Calculated properties

Q: What does revPBE0 give for Rb3K2AgBi2 [R-3m]?
A: The K_0 is 12 GPa.

Q: What does PBEsol give for InGa2AlAs4 [Pmm2] (+1.6% biaxial strain in the (001) plane) (remark: without LO-TO splitting)?
A: The highest optical phonon frequency at Γ is 354 1/cm.